DFT results

Task: estimate the PBE result for Ni3PtSi4 (R3, #146) (-1.5% biaxial strain in the (0001) plane).
Answer: out-of-plane strain ε⊥ for the (0001) orientation 1.931 %

Task: estimate the RPBE result for O2SnZn (P4mm, #99).
Answer: orientationally averaged effective hole mass (harmonic average) 0.882 m0